Relaxed structures from a DFT study of Co(tmeda)Cl2 adsorbed on Si-terminated CoSi2(111) precovered with 8.1 H per nm²

They can include metastable forms and reference structures, such as a clean host or a free molecule. Learned potentials proposed many of the starting structures, and made any amorphous part.

A slab (C6Cl2Co49H28N2Si96, net moment 1.4 μB), relaxed in rev-vdW-DF2 with the first 72 atoms held:
183
Lattice="13.1029 0 0 -6.5515 11.3475 0 0 0 30" pbc="T T F"
Si 4.368 0 6
Si 10.919 0 6
Si 1.092 1.891 6
Si 7.643 1.891 6
Si -2.184 3.783 6
Si 4.368 3.783 6
Si 1.092 5.674 6
Si 7.643 5.674 6
Si -2.184 7.565 6
Si 4.368 7.565 6
Si -5.46 9.456 6
Si 1.092 9.456 6
Co 2.184 0 6.772
Co 8.735 0 6.772
Co -1.092 1.891 6.772
Co 5.46 1.891 6.772
Co 2.184 3.783 6.772
Co 8.735 3.783 6.772
Co -1.092 5.674 6.772
Co 5.459 5.674 6.772
Co -4.368 7.565 6.772
Co 2.184 7.565 6.772
Co -1.092 9.456 6.772
Co 5.459 9.456 6.772
Si 0 0 7.544
Si 6.551 0 7.544
Si 3.276 1.891 7.544
Si 9.827 1.891 7.544
Si 0 3.783 7.544
Si 6.551 3.783 7.544
Si -3.276 5.674 7.544
Si 3.276 5.674 7.544
Si 0 7.565 7.544
Si 6.551 7.565 7.544
Si -3.276 9.456 7.544
Si 3.276 9.456 7.544
Si 2.184 0 9.088
Si 8.735 0 9.088
Si -1.092 1.891 9.088
Si 5.46 1.891 9.088
Si 2.184 3.783 9.088
Si 8.735 3.783 9.088
Si -1.092 5.674 9.088
Si 5.459 5.674 9.088
Si -4.368 7.565 9.088
Si 2.184 7.565 9.088
Si -1.092 9.456 9.088
Si 5.459 9.456 9.088
Co 0 0 9.861
Co 6.551 0 9.861
Co 3.276 1.891 9.861
Co 9.827 1.891 9.861
Co 0 3.783 9.861
Co 6.551 3.783 9.861
Co -3.276 5.674 9.861
Co 3.276 5.674 9.861
Co 0 7.565 9.861
Co 6.551 7.565 9.861
Co -3.276 9.456 9.861
Co 3.276 9.456 9.861
Si 4.368 0 10.633
Si 10.919 0 10.633
Si 1.092 1.891 10.633
Si 7.643 1.891 10.633
Si -2.184 3.783 10.633
Si 4.368 3.783 10.633
Si 1.092 5.674 10.633
Si 7.643 5.674 10.633
Si -2.184 7.565 10.633
Si 4.368 7.565 10.633
Si -5.46 9.456 10.633
Si 1.092 9.456 10.633
Si 6.549 0.014 12.174
Si 13.097 -0.001 12.166
Si 3.269 1.895 12.165
Si 9.821 1.886 12.173
Si 0.007 3.787 12.165
Si 6.559 3.785 12.175
Si -3.259 5.678 12.177
Si 3.293 5.681 12.179
Si 0.008 7.577 12.178
Si 6.571 7.569 12.176
Si -3.271 9.464 12.168
Si 3.271 9.469 12.17
Co 1.092 1.883 12.945
Co 4.368 3.772 12.945
Co 10.916 3.777 12.939
Co 1.106 5.688 12.941
Co 7.667 5.675 12.947
Co 4.383 7.586 12.938
Co 4.368 0.023 12.953
Co 7.644 1.898 12.976
Co -2.173 7.571 12.955
Co -5.461 9.466 12.953
Co 1.088 9.473 12.958
Co 4.369 11.345 12.973
Si 8.726 0.005 13.742
Si -1.096 1.899 13.716
Si 5.465 1.906 13.739
Si 2.188 3.797 13.706
Si 8.739 3.796 13.735
Si -1.081 5.676 13.694
Si 5.471 5.677 13.674
Si -4.352 7.566 13.722
Si 2.199 7.579 13.697
Si -1.095 9.461 13.712
Si 5.47 9.451 13.737
Si -4.366 11.343 13.724
Si 4.353 0.039 15.212
Si 1.084 1.874 15.19
Si 4.357 3.777 15.234
Si 10.901 3.785 15.208
Si 1.112 5.726 15.228
Si 4.42 7.565 15.231
Si 1.055 9.434 15.249
Si 7.628 9.453 15.221
Si 4.403 11.34 15.236
Si 7.634 1.911 15.261
Si 7.671 5.678 15.256
Si -2.142 7.52 15.254
Co -1.079 5.633 16.014
Co 5.427 5.645 15.954
Co 2.211 7.576 16.025
Co 12.013 1.886 16.123
Co 2.16 3.765 16.058
Co 8.751 3.785 16.11
Co -4.361 7.596 16.064
Co -1.121 9.498 16.069
Co 2.225 11.329 16.145
Co 2.172 0.026 16.157
Co 5.499 1.908 16.167
Co 5.492 9.424 16.155
Si 6.575 0.001 16.603
Si 13.095 0.001 16.635
Si 3.277 1.915 16.6
Si 9.838 1.886 16.602
Si 0 3.79 16.57
Si 3.305 9.423 16.598
Si -3.276 9.464 16.576
Si 3.292 5.665 16.665
Si 6.547 3.907 16.792
Si -3.272 5.703 16.773
Si 6.516 7.41 16.777
Si 0.004 7.564 16.776
H -0.72 2.551 17.528
H 9.136 3.119 17.542
H 1.445 3.776 17.495
H -0.69 5.046 17.468
H -3.986 8.232 17.492
H 2.536 8.168 17.488
H -1.827 9.446 17.509
H -3.988 10.694 17.547
H 4.686 1.913 17.553
H 5.816 10.112 17.58
H 1.493 11.3 17.56
H 0.009 7.537 18.283
Co 6.052 5.677 18.44
Cl 3.529 5.68 18.866
Cl -3.04 5.786 18.947
H 7.183 8.87 19.034
H 5.37 2.461 19.324
H 7.618 2.881 19.323
H 8.415 7.66 19.514
H 4.86 8.481 19.483
C 7.496 8.171 19.82
H 8.339 4.337 20.029
H 4.192 3.545 20.111
N 6.204 4.232 20.113
N 6.421 7.178 20.057
C 5.208 3.14 20.169
C 7.542 3.596 20.152
C 5.197 7.946 20.381
H 4.389 7.285 20.709
H 7.683 8.747 20.747
H 5.327 2.572 21.112
H 7.677 3.053 21.108
H 7.894 6.108 21.096
C 6.829 6.351 21.219
H 5.419 8.676 21.182
C 6.009 5.086 21.308
H 4.936 5.322 21.375
H 6.281 4.522 22.223
H 6.731 6.937 22.154

A slab (C6Cl2Co49H28N2Si96, net moment 1.9 μB), relaxed in rev-vdW-DF2 with the first 72 atoms held:
183
Lattice="13.1029 0 0 -6.5515 11.3475 0 0 0 30" pbc="T T F"
Si 4.368 0 6
Si 10.919 0 6
Si 1.092 1.891 6
Si 7.643 1.891 6
Si -2.184 3.783 6
Si 4.368 3.783 6
Si 1.092 5.674 6
Si 7.643 5.674 6
Si -2.184 7.565 6
Si 4.368 7.565 6
Si -5.46 9.456 6
Si 1.092 9.456 6
Co 2.184 0 6.772
Co 8.735 0 6.772
Co -1.092 1.891 6.772
Co 5.46 1.891 6.772
Co 2.184 3.783 6.772
Co 8.735 3.783 6.772
Co -1.092 5.674 6.772
Co 5.459 5.674 6.772
Co -4.368 7.565 6.772
Co 2.184 7.565 6.772
Co -1.092 9.456 6.772
Co 5.459 9.456 6.772
Si 0 0 7.544
Si 6.551 0 7.544
Si 3.276 1.891 7.544
Si 9.827 1.891 7.544
Si 0 3.783 7.544
Si 6.551 3.783 7.544
Si -3.276 5.674 7.544
Si 3.276 5.674 7.544
Si 0 7.565 7.544
Si 6.551 7.565 7.544
Si -3.276 9.456 7.544
Si 3.276 9.456 7.544
Si 2.184 0 9.088
Si 8.735 0 9.088
Si -1.092 1.891 9.088
Si 5.46 1.891 9.088
Si 2.184 3.783 9.088
Si 8.735 3.783 9.088
Si -1.092 5.674 9.088
Si 5.459 5.674 9.088
Si -4.368 7.565 9.088
Si 2.184 7.565 9.088
Si -1.092 9.456 9.088
Si 5.459 9.456 9.088
Co 0 0 9.861
Co 6.551 0 9.861
Co 3.276 1.891 9.861
Co 9.827 1.891 9.861
Co 0 3.783 9.861
Co 6.551 3.783 9.861
Co -3.276 5.674 9.861
Co 3.276 5.674 9.861
Co 0 7.565 9.861
Co 6.551 7.565 9.861
Co -3.276 9.456 9.861
Co 3.276 9.456 9.861
Si 4.368 0 10.633
Si 10.919 0 10.633
Si 1.092 1.891 10.633
Si 7.643 1.891 10.633
Si -2.184 3.783 10.633
Si 4.368 3.783 10.633
Si 1.092 5.674 10.633
Si 7.643 5.674 10.633
Si -2.184 7.565 10.633
Si 4.368 7.565 10.633
Si -5.46 9.456 10.633
Si 1.092 9.456 10.633
Si 0.003 0 12.183
Si 6.561 0.005 12.171
Si 3.292 1.895 12.181
Si 9.839 1.896 12.184
Si 0.004 3.787 12.174
Si 6.553 3.797 12.18
Si -3.277 5.686 12.168
Si 3.277 5.678 12.179
Si -0.007 7.565 12.166
Si 6.545 7.57 12.168
Si -3.272 9.45 12.177
Si 3.272 9.464 12.176
Co 1.104 1.904 12.933
Co 7.648 1.908 12.936
Co -2.176 3.804 12.941
Co 1.087 5.67 12.945
Co 7.647 5.688 12.949
Co -5.45 9.454 12.942
Co 1.094 9.455 12.943
Co -2.176 11.337 12.94
Co 4.377 3.79 12.966
Co -2.189 7.566 12.969
Co 4.36 7.583 12.95
Co 4.365 11.339 12.962
Si 2.187 0.012 13.697
Si 8.737 0.015 13.709
Si -1.092 1.893 13.693
Si 5.466 1.893 13.7
Si 2.199 3.78 13.727
Si 8.743 3.79 13.702
Si -1.089 5.677 13.739
Si 5.455 5.686 13.715
Si 2.178 7.56 13.715
Si 8.729 7.569 13.747
Si -1.083 9.457 13.729
Si 5.468 9.465 13.727
Si 1.092 1.9 15.234
Si 7.639 1.936 15.233
Si -2.151 3.788 15.231
Si 1.084 5.637 15.212
Si 7.637 5.651 15.223
Si -2.199 7.574 15.236
Si 4.331 7.629 15.232
Si 1.132 9.441 15.21
Si -5.438 9.466 15.22
Si -2.207 11.32 15.226
Si 4.41 3.759 15.287
Si 4.349 11.293 15.294
Co 8.696 0.012 16.031
Co 5.45 1.85 16.015
Co 11.96 1.872 15.989
Co 8.746 3.789 16.035
Co -4.38 11.345 16.008
Co 2.174 3.771 16.079
Co -1.069 5.657 16.145
Co 5.456 5.721 16.052
Co 2.169 7.535 16.081
Co -1.068 9.433 16.115
Co 5.518 9.453 16.087
Co -4.343 7.545 16.167
Si -3.258 5.641 16.617
Si 3.284 5.662 16.554
Si 0.012 7.552 16.605
Si 6.56 7.567 16.595
Si -0.015 11.343 16.569
Si 0.01 0.098 16.732
Si 9.82 1.881 16.679
Si -3.282 9.515 16.654
Si 3.262 1.861 16.796
Si -0.039 3.651 16.753
Si 6.525 3.764 16.781
Si 3.291 9.48 16.789
H 7.999 0.017 17.481
H 5.854 1.272 17.465
H 2.592 4.434 17.494
H 9.071 4.379 17.496
H 5.794 6.309 17.506
H 1.463 7.533 17.525
H -0.688 8.818 17.548
H 5.845 8.82 17.525
H -0.713 6.333 17.561
H 7.962 7.524 17.566
H 6.529 3.746 18.287
H 3.233 9.462 18.295
Co -0.61 1.898 18.421
Cl 10.034 1.913 18.893
Cl 3.512 1.961 18.967
H 0.601 5.061 19.045
H 5.279 10.085 19.169
H -5.514 10.473 19.207
H 1.822 3.829 19.495
H -1.727 4.696 19.532
C 0.916 4.35 19.82
H 1.749 0.544 19.984
N 12.717 0.434 20.061
N -0.169 3.371 20.067
C 5.168 10.69 20.077
C -5.598 11.146 20.071
H 4.153 11.099 20.103
C -1.377 4.151 20.42
H 1.129 4.917 20.748
H 10.918 3.496 20.761
H 5.33 10.045 20.962
H -5.466 10.559 21
H 1.312 2.283 21.075
C 0.247 2.522 21.211
H -1.133 4.874 21.22
C -0.571 1.254 21.28
H 11.46 1.487 21.365
H -0.287 0.669 22.178
H 0.156 3.09 22.158

A slab (C6Cl2Co49H28N2Si96, net moment 1.8 μB), relaxed in rev-vdW-DF2 with the first 72 atoms held:
183
Lattice="13.1029 0 0 -6.5515 11.3475 0 0 0 30" pbc="T T F"
Si 4.368 0 6
Si 10.919 0 6
Si 1.092 1.891 6
Si 7.643 1.891 6
Si -2.184 3.783 6
Si 4.368 3.783 6
Si 1.092 5.674 6
Si 7.643 5.674 6
Si -2.184 7.565 6
Si 4.368 7.565 6
Si -5.46 9.456 6
Si 1.092 9.456 6
Co 2.184 0 6.772
Co 8.735 0 6.772
Co -1.092 1.891 6.772
Co 5.46 1.891 6.772
Co 2.184 3.783 6.772
Co 8.735 3.783 6.772
Co -1.092 5.674 6.772
Co 5.459 5.674 6.772
Co -4.368 7.565 6.772
Co 2.184 7.565 6.772
Co -1.092 9.456 6.772
Co 5.459 9.456 6.772
Si 0 0 7.544
Si 6.551 0 7.544
Si 3.276 1.891 7.544
Si 9.827 1.891 7.544
Si 0 3.783 7.544
Si 6.551 3.783 7.544
Si -3.276 5.674 7.544
Si 3.276 5.674 7.544
Si 0 7.565 7.544
Si 6.551 7.565 7.544
Si -3.276 9.456 7.544
Si 3.276 9.456 7.544
Si 2.184 0 9.088
Si 8.735 0 9.088
Si -1.092 1.891 9.088
Si 5.46 1.891 9.088
Si 2.184 3.783 9.088
Si 8.735 3.783 9.088
Si -1.092 5.674 9.088
Si 5.459 5.674 9.088
Si -4.368 7.565 9.088
Si 2.184 7.565 9.088
Si -1.092 9.456 9.088
Si 5.459 9.456 9.088
Co 0 0 9.861
Co 6.551 0 9.861
Co 3.276 1.891 9.861
Co 9.827 1.891 9.861
Co 0 3.783 9.861
Co 6.551 3.783 9.861
Co -3.276 5.674 9.861
Co 3.276 5.674 9.861
Co 0 7.565 9.861
Co 6.551 7.565 9.861
Co -3.276 9.456 9.861
Co 3.276 9.456 9.861
Si 4.368 0 10.633
Si 10.919 0 10.633
Si 1.092 1.891 10.633
Si 7.643 1.891 10.633
Si -2.184 3.783 10.633
Si 4.368 3.783 10.633
Si 1.092 5.674 10.633
Si 7.643 5.674 10.633
Si -2.184 7.565 10.633
Si 4.368 7.565 10.633
Si -5.46 9.456 10.633
Si 1.092 9.456 10.633
Si 0.002 0 12.169
Si 6.541 0.001 12.18
Si 3.268 1.897 12.173
Si 9.822 1.879 12.184
Si 0.014 3.786 12.169
Si 6.55 3.78 12.181
Si -3.264 5.669 12.179
Si 3.285 5.692 12.181
Si 0.006 7.573 12.179
Si 6.564 7.573 12.174
Si -3.279 9.459 12.171
Si 3.274 9.471 12.167
Co 4.36 0.016 12.947
Co -2.174 3.771 12.936
Co 4.355 3.787 12.941
Co 1.106 5.686 12.949
Co 7.652 5.682 12.932
Co -2.178 7.561 12.944
Co 4.385 7.587 12.937
Co 10.933 0 12.962
Co 1.09 1.884 12.954
Co 7.635 1.88 12.962
Co 1.089 9.469 12.956
Co 7.635 9.463 12.961
Si 8.732 0.001 13.733
Si -1.093 1.894 13.727
Si 5.46 1.904 13.721
Si 2.182 3.797 13.722
Si 8.733 3.78 13.687
Si -1.081 5.673 13.697
Si 5.463 5.679 13.692
Si -4.352 7.561 13.716
Si 2.194 7.584 13.705
Si -1.096 9.457 13.701
Si -4.363 11.343 13.734
Si 5.463 9.458 13.75
Si 4.398 0.031 15.223
Si 1.083 1.855 15.212
Si 4.34 3.801 15.231
Si 10.894 3.768 15.222
Si 1.108 5.732 15.247
Si 7.658 5.695 15.23
Si -2.147 7.508 15.244
Si 4.412 7.548 15.214
Si 7.624 9.423 15.227
Si 4.396 11.344 15.233
Si 7.62 1.853 15.289
Si 1.022 9.466 15.262
Co 8.721 3.783 15.98
Co -1.081 5.641 16.015
Co 5.425 5.657 16.006
Co 2.23 7.602 16.027
Co -1.138 9.469 16.021
Co 2.187 0.007 16.138
Co -1.086 1.887 16.132
Co 5.456 1.939 16.075
Co 2.152 3.777 16.081
Co -4.353 7.574 16.062
Co 2.233 11.323 16.081
Co 5.506 9.427 16.191
Si 3.273 1.916 16.587
Si 9.797 1.952 16.626
Si -0.027 3.782 16.585
Si -3.266 9.449 16.574
Si 3.296 9.45 16.593
Si -6.541 11.342 16.642
Si 6.587 3.87 16.738
Si 3.277 5.673 16.695
Si 6.573 0.022 16.795
Si 9.818 5.643 16.767
Si 6.553 7.435 16.764
Si 0.006 7.571 16.766
H 4.72 1.907 17.503
H 1.421 3.793 17.514
H -0.695 5.066 17.474
H -3.97 8.206 17.486
H 2.524 8.194 17.484
H -1.803 9.437 17.483
H -3.968 10.678 17.54
H 2.55 10.68 17.527
H -0.695 1.287 17.569
H 4.696 9.423 17.574
H 6.551 0.007 18.306
H 0.011 7.562 18.272
Co 5.988 5.651 18.425
Cl -3.057 5.722 18.941
Cl 3.521 5.716 18.905
H 7.133 8.839 19.079
H 7.54 2.783 19.17
H 5.27 2.43 19.279
H 8.403 7.63 19.463
H 4.85 8.428 19.679
C 7.495 8.121 19.829
H 8.335 4.18 19.91
C 7.516 3.465 20.03
C 5.167 3.097 20.142
H 4.166 3.542 20.136
N 6.202 4.151 20.069
N 6.446 7.107 20.09
C 5.241 7.847 20.524
H 7.725 8.671 20.762
H 4.454 7.166 20.862
H 7.663 2.876 20.957
H 7.979 5.982 20.972
H 5.302 2.502 21.066
C 6.93 6.233 21.187
C 6.099 4.976 21.295
H 5.504 8.536 21.349
H 5.037 5.225 21.44
H 6.912 6.786 22.148
H 6.42 4.385 22.176

A slab (C6Cl2Co49H28N2Si96, net moment 0.7 μB), relaxed in rev-vdW-DF2 with the first 72 atoms held:
183
Lattice="13.1029 0 0 -6.5515 11.3475 0 0 0 30" pbc="T T F"
Si 4.368 0 6
Si 10.919 0 6
Si 1.092 1.891 6
Si 7.643 1.891 6
Si -2.184 3.783 6
Si 4.368 3.783 6
Si 1.092 5.674 6
Si 7.643 5.674 6
Si -2.184 7.565 6
Si 4.368 7.565 6
Si -5.46 9.456 6
Si 1.092 9.456 6
Co 2.184 0 6.772
Co 8.735 0 6.772
Co -1.092 1.891 6.772
Co 5.46 1.891 6.772
Co 2.184 3.783 6.772
Co 8.735 3.783 6.772
Co -1.092 5.674 6.772
Co 5.459 5.674 6.772
Co -4.368 7.565 6.772
Co 2.184 7.565 6.772
Co -1.092 9.456 6.772
Co 5.459 9.456 6.772
Si 0 0 7.544
Si 6.551 0 7.544
Si 3.276 1.891 7.544
Si 9.827 1.891 7.544
Si 0 3.783 7.544
Si 6.551 3.783 7.544
Si -3.276 5.674 7.544
Si 3.276 5.674 7.544
Si 0 7.565 7.544
Si 6.551 7.565 7.544
Si -3.276 9.456 7.544
Si 3.276 9.456 7.544
Si 2.184 0 9.088
Si 8.735 0 9.088
Si -1.092 1.891 9.088
Si 5.46 1.891 9.088
Si 2.184 3.783 9.088
Si 8.735 3.783 9.088
Si -1.092 5.674 9.088
Si 5.459 5.674 9.088
Si -4.368 7.565 9.088
Si 2.184 7.565 9.088
Si -1.092 9.456 9.088
Si 5.459 9.456 9.088
Co 0 0 9.861
Co 6.551 0 9.861
Co 3.276 1.891 9.861
Co 9.827 1.891 9.861
Co 0 3.783 9.861
Co 6.551 3.783 9.861
Co -3.276 5.674 9.861
Co 3.276 5.674 9.861
Co 0 7.565 9.861
Co 6.551 7.565 9.861
Co -3.276 9.456 9.861
Co 3.276 9.456 9.861
Si 4.368 0 10.633
Si 10.919 0 10.633
Si 1.092 1.891 10.633
Si 7.643 1.891 10.633
Si -2.184 3.783 10.633
Si 4.368 3.783 10.633
Si 1.092 5.674 10.633
Si 7.643 5.674 10.633
Si -2.184 7.565 10.633
Si 4.368 7.565 10.633
Si -5.46 9.456 10.633
Si 1.092 9.456 10.633
Si 0 0.006 12.172
Si 6.557 0.005 12.167
Si 3.281 1.895 12.168
Si 9.828 1.896 12.168
Si 0.002 3.785 12.161
Si 6.553 3.783 12.158
Si -3.275 5.68 12.167
Si 3.278 5.673 12.166
Si 0.006 7.571 12.165
Si 6.553 7.568 12.169
Si -3.273 9.463 12.162
Si 3.279 9.46 12.161
Co 4.376 0.01 12.963
Co 10.923 0.011 12.961
Co 1.1 1.892 12.962
Co 7.648 1.892 12.969
Co -2.187 3.79 12.958
Co 4.369 3.787 12.966
Co 1.098 5.685 12.959
Co 7.647 5.679 12.96
Co -2.175 7.568 12.954
Co 4.371 7.562 12.958
Co -5.463 9.464 12.956
Co 1.091 9.463 12.965
Si 2.188 0.001 13.711
Si 8.747 0.003 13.717
Si -1.084 1.9 13.708
Si 5.466 1.9 13.714
Si 2.182 3.785 13.709
Si 8.734 3.788 13.71
Si -1.087 5.678 13.703
Si 5.465 5.676 13.711
Si -4.365 7.578 13.701
Si 2.191 7.575 13.708
Si -1.092 9.463 13.709
Si 5.458 9.464 13.706
Si 4.383 0.026 15.225
Si 10.954 0.028 15.232
Si 1.103 1.844 15.232
Si 7.66 1.864 15.229
Si 4.34 3.781 15.226
Si 10.883 3.785 15.215
Si 1.107 5.705 15.215
Si 7.657 5.699 15.218
Si -2.168 7.541 15.211
Si 4.382 7.536 15.218
Si 1.064 9.457 15.225
Si 7.596 9.473 15.225
Co -1.081 1.904 16.104
Co 5.464 1.898 16.148
Co 2.178 3.785 16.121
Co 8.73 3.782 16.138
Co -1.094 5.674 16.124
Co 5.466 5.67 16.14
Co -4.365 7.572 16.1
Co 2.185 7.569 16.136
Co -1.1 9.455 16.134
Co 5.441 9.452 16.098
Co -4.361 11.329 16.117
Co 2.192 11.341 16.138
Si 3.268 1.884 16.613
Si 9.839 1.889 16.611
Si -0.009 3.788 16.566
Si 6.555 3.786 16.61
Si -3.281 5.683 16.608
Si 3.276 5.675 16.612
Si -0.001 7.565 16.615
Si 6.556 7.577 16.609
Si -3.286 9.45 16.589
Si 3.282 9.454 16.601
Si 0.005 11.343 16.614
Si 6.555 11.338 16.761
H -0.736 2.58 17.517
H 1.387 3.837 17.512
H -0.712 4.999 17.532
H -4.003 8.216 17.516
H 2.579 8.235 17.547
H -1.884 9.414 17.534
H 4.706 9.426 17.526
H -4.003 10.687 17.536
H 5.854 2.57 17.56
H 7.963 3.783 17.554
H 5.852 5.006 17.555
H 2.588 10.676 17.551
H 4.536 0.218 19.087
Cl 6.415 11.317 19.138
H 0.548 2.557 19.325
H 2.305 2.805 19.4
H -2.003 9.93 19.813
C 1.383 2.793 19.993
Cl -4.563 9.136 19.986
C -1.879 10.998 20.018
Co -4.739 11.289 20.247
H 4.071 2.034 20.38
H 1.227 3.792 20.444
H -0.865 11.191 20.416
N 3.649 0.072 21.009
N 1.457 1.754 21.049
H -0.65 1.621 21.145
C 3.858 1.512 21.326
C 0.194 1.777 21.825
H 4.736 1.644 21.984
C 2.598 2.047 21.959
H -2.912 9.547 21.965
H 2.669 3.132 22.156
C -2.739 10.594 22.233
H 0.079 2.753 22.332
H 0.21 0.971 22.569
H -1.719 10.724 22.639
H 2.403 1.546 22.918
H -3.475 10.885 22.991

A slab (C6Cl2Co49H28N2Si96, net moment 2 μB), relaxed in rev-vdW-DF2 with the first 72 atoms held:
183
Lattice="13.1029 0 0 -6.5515 11.3475 0 0 0 30" pbc="T T F"
Si 4.368 0 6
Si 10.919 0 6
Si 1.092 1.891 6
Si 7.643 1.891 6
Si -2.184 3.783 6
Si 4.368 3.783 6
Si 1.092 5.674 6
Si 7.643 5.674 6
Si -2.184 7.565 6
Si 4.368 7.565 6
Si -5.46 9.456 6
Si 1.092 9.456 6
Co 2.184 0 6.772
Co 8.735 0 6.772
Co -1.092 1.891 6.772
Co 5.46 1.891 6.772
Co 2.184 3.783 6.772
Co 8.735 3.783 6.772
Co -1.092 5.674 6.772
Co 5.459 5.674 6.772
Co -4.368 7.565 6.772
Co 2.184 7.565 6.772
Co -1.092 9.456 6.772
Co 5.459 9.456 6.772
Si 0 0 7.544
Si 6.551 0 7.544
Si 3.276 1.891 7.544
Si 9.827 1.891 7.544
Si 0 3.783 7.544
Si 6.551 3.783 7.544
Si -3.276 5.674 7.544
Si 3.276 5.674 7.544
Si 0 7.565 7.544
Si 6.551 7.565 7.544
Si -3.276 9.456 7.544
Si 3.276 9.456 7.544
Si 2.184 0 9.088
Si 8.735 0 9.088
Si -1.092 1.891 9.088
Si 5.46 1.891 9.088
Si 2.184 3.783 9.088
Si 8.735 3.783 9.088
Si -1.092 5.674 9.088
Si 5.459 5.674 9.088
Si -4.368 7.565 9.088
Si 2.184 7.565 9.088
Si -1.092 9.456 9.088
Si 5.459 9.456 9.088
Co 0 0 9.861
Co 6.551 0 9.861
Co 3.276 1.891 9.861
Co 9.827 1.891 9.861
Co 0 3.783 9.861
Co 6.551 3.783 9.861
Co -3.276 5.674 9.861
Co 3.276 5.674 9.861
Co 0 7.565 9.861
Co 6.551 7.565 9.861
Co -3.276 9.456 9.861
Co 3.276 9.456 9.861
Si 4.368 0 10.633
Si 10.919 0 10.633
Si 1.092 1.891 10.633
Si 7.643 1.891 10.633
Si -2.184 3.783 10.633
Si 4.368 3.783 10.633
Si 1.092 5.674 10.633
Si 7.643 5.674 10.633
Si -2.184 7.565 10.633
Si 4.368 7.565 10.633
Si -5.46 9.456 10.633
Si 1.092 9.456 10.633
Si 6.545 0 12.17
Si 13.09 0.003 12.17
Si 3.273 1.885 12.18
Si 9.821 1.899 12.173
Si 0.004 3.78 12.174
Si 6.56 3.794 12.179
Si -3.258 5.678 12.178
Si 3.287 5.675 12.181
Si -0.001 7.572 12.171
Si 6.555 7.567 12.184
Si -3.262 9.465 12.176
Si 3.268 9.463 12.178
Co 1.087 1.886 12.948
Co 7.628 1.895 12.941
Co -2.176 3.786 12.947
Co 4.375 3.768 12.934
Co 1.097 5.675 12.926
Co -5.45 9.468 12.925
Co 4.372 0.009 12.976
Co 10.905 0.004 12.954
Co 7.669 5.681 12.955
Co -2.182 7.571 12.962
Co 4.364 7.579 12.953
Co 1.09 9.459 12.951
Si 2.181 0.001 13.724
Si 8.721 0.01 13.715
Si 12.004 1.894 13.732
Si 2.195 3.783 13.702
Si 8.742 3.787 13.71
Si -1.083 5.677 13.714
Si 5.473 5.678 13.688
Si -4.372 7.571 13.717
Si 2.188 7.565 13.715
Si -1.089 9.459 13.743
Si 5.461 9.455 13.698
Si 5.458 1.905 13.752
Si 1.118 1.906 15.225
Si 7.605 1.911 15.213
Si -2.172 3.798 15.23
Si 4.369 3.774 15.239
Si 1.112 5.643 15.2
Si -2.212 7.526 15.246
Si 1.12 9.443 15.226
Si -5.459 9.464 15.19
Si 4.315 11.303 15.23
Si 4.346 0.057 15.257
Si 7.694 5.669 15.291
Si 4.341 7.59 15.28
Co 8.748 3.749 16.033
Co 2.188 3.785 16.026
Co 5.486 5.681 15.974
Co 5.493 9.46 16.03
Co 2.196 0.009 16.114
Co 8.714 0.02 16.08
Co -1.08 1.887 16.115
Co -1.082 5.683 16.076
Co 2.151 7.537 16.061
Co 8.704 7.605 16.068
Co -1.091 9.483 16.13
Co 5.451 1.931 16.166
Si 6.543 11.344 16.547
Si 6.546 0.021 16.592
Si 9.83 1.881 16.569
Si 0.052 3.79 16.628
Si -0.017 7.557 16.574
Si -3.277 9.46 16.565
Si 3.337 5.656 16.715
Si 6.561 3.857 16.791
Si 9.796 5.688 16.812
Si 6.516 7.535 16.761
Si 3.3 9.432 16.794
Si 3.239 1.947 16.853
H 8.004 0.035 17.525
H 11.293 1.892 17.534
H 9.16 3.136 17.48
H -0.729 5.103 17.517
H 1.415 7.569 17.505
H -4.025 8.222 17.512
H -0.706 8.845 17.54
H 5.838 10.082 17.475
H -5.111 11.215 17.494
H 5.875 1.304 17.564
Co 5.134 5.553 18.278
H 9.769 5.685 18.319
H 3.323 9.432 18.305
H 2.412 4.32 18.938
Cl 6.349 7.515 19.027
H -3.247 11.016 18.966
N 3.073 1.764 19.122
H 1.087 2.521 19.117
Cl 6.947 4.061 19.05
H 4.82 0.576 19.24
H 1.225 0.75 19.24
H 4.726 3.043 19.222
H 2.351 6.63 19.224
C 3.758 0.51 19.505
C 1.664 1.7 19.564
C 3.794 2.888 19.783
C 2.999 4.189 19.86
N 3.881 5.379 19.989
C 3.017 6.578 20.095
H 3.643 7.479 20.109
H 3.663 0.349 20.594
H 1.609 1.754 20.666
H 2.3 4.172 20.721
H 4.073 2.554 20.8
H 2.409 6.533 21.019
H 5.375 4.444 21.186
C 4.687 5.295 21.23
H 5.28 6.212 21.33
H 4.023 5.193 22.11
